First-principles data

the Ag2Au3Ba3(110) surface in Cmcm (slab thickness = 8.8 Å) was studied in r²SCAN, where its surface energy γ equals 0.6 J m⁻².

Within r²SCAN, the InPd2(010) surface in Pnma (slab thickness = 4.2 Å) (remark: doubtful: the cells may differ in a second way, such as a distortion that only some of them made, so their differences needn't come from the stated change) is found to have a surface energy γ of 1.3 J m⁻².

Within r²SCAN, the IrTa(001) surface in Pmma (slab thickness = 4.8 Å) is found to have a surface energy γ of 2.2 J m⁻².

the TaZr3N2(100) surface in Cmcm (slab thickness = 11.4 Å) was studied in GGA-PBEsol, where its surface energy γ equals 2.5 J m⁻².